Simulation summary

r²SCAN+rVV10 gives the band of the antisymmetric Hf-O stretch of OH bonded to two Hf (mixed with the bend of OH bonded to two Hf; symmetric Hf-O stretch of OH bonded to two Hf; 2 modes per cell) at the reacting site after the step O-H* + O-HfCl3* → (O)2HfCl2* + HCl (earlier: HfCl4 binds at O-H and loses Cl as HCl) on amorphous HfO2 with 6.7 OH per nm² (1.2 nm² cell) (remark: such values missed their lab check in r2SCAN+rVV10; one small patch, and a learned potential made the glass; the product may have lower forms; less sure, as it couples to atoms that were held) a position of the band's lowest-lying mode in the harmonic approximation of 491 1/cm and a max. harmonic freq. in the band of 524 1/cm.
DD-PBE0 on HSE06 geometries gives a pair made of a Zn dopant on an Al site and a Zn dopant on an Al site (ZnAl–ZnAl) in sapphire (Al2O3) (charge +1, spin 3/2, about C1 symmetry, nucleus: Zn with 6 O at 1.92 to 2.08 Å, part of the defect, 1.99 Å from the atom with the most spin) (remark: the ground state is unsure; the isotropic part lacks core polarization) an isotropic hyperfine coupling constant of ⁶⁷Zn of -38.2 MHz and a ⁶⁷Zn dipolar hyperfine coupling T (A∥ = a_iso + 2T) of -4.49 MHz.
r²SCAN+rVV10//rev-vdW-DF2 gives the reaction AlI3* → AlI2* + I* on Al-terminated θ-CuAl2(001) precovered with 2.2 dmap per nm² (1.83 nm² cell, dmap: 1-dimethylamino-2-propoxide) (remark: the same calculation in rev-vdW-DF2 missed its lab check on clean surfaces' barriers; the surface itself rearranges) a barrier height from the adsorbed reactant to the transition state of 0.24 eV.
rev-vdW-DF2 gives the band of the C-H stretch of CH3 bonded to N (the lower in wavenumber of 2 such; 2 modes per cell) at the reacting site before the step SiMe3* → SiMe2* + Me* (earlier: SiMe3(NMe2) dissociates at its bond to NMe2) on bare Ru(0001) (1.0 nm² cell) (remark: such values missed their lab check in r2SCAN+rVV10) an intensity-weighted centroid of the harmonic frequencies of 2735 1/cm.
r²SCAN predicts that TiN (Fm-3m) (in biaxial tension in (110), equal strains in the plane, free along its normal) (remark: run without spin, though a magnetic state lies lower at the highest stress; past the first instability in r2SCAN) has a perpendicular strain ε⊥ at an in-plane biaxial strain of 8% of -3.8 %.
HISS gives the Si-site vacancy in the interface region of SiO2 on a 4H-SiC(1-100) substrate (4H-SiC region, 5.5 Å from interface no. 1, 4 C in the site's first coordination shell) (remark: one site in one model; a metastable level in HSE06; the defect moves or rebonds away from this site; the same calculation in HSE06 missed its lab check) a defect level (+1/-1) above EV of 4H-SiC of 2.32 eV.
r²SCAN with semicore states gives an O atom (bonded to 4 Ga at 1.96 to 2.19 Å) in indium gallium oxide (amorphous, 1 In per 5 Ga) (melt-quench model no. 3, without defects) (remark: such values missed their lab check; a learned potential made the glass) a ¹⁷O QCC (C_Q) of -2.07 MHz.
PBEsol on HSE06 geometries predicts that a pair made of a Be dopant on an Al site and a C dopant on a N site (BeAl–CN) in AlN (charge -1, spin 1/2, about C3v symmetry, nucleus: Al with 3 N at 1.89 to 1.93 Å and 1 C at 1.90 Å, 1.9 Å from the atom with the most spin, mean of 3 alike) (remark: the isotropic part lacks core polarization) has an isotropic component of the aluminum-27 hyperfine interaction of -21.9 MHz and an axial part b of the aluminum-27 hyperfine interaction (A∥ = A_iso + 2b) of 2.11 MHz.